Computed values

We ran PBEsol on a (101)-oriented NaFeP surface in P4/nmm (13.1 Å thick) and found that its net moment is 0.10 μB/atom. We ran HSEsol on a (100) film of MnCo4Ni4 (about 11 Å thick (on the ordered crystal's own axes), with Pd for the outermost Ni) and found that its net moment is 1.59 μB/atom. When MnFe2Pd3Ni3 in R32 is calculated with PBEsol, the net moment is 1.35 μB/atom. We ran LDA on a nanosheet of VSn2S4Se2 in C2/m (1-layer slab) and found that its net moment is 0.11 μB/atom.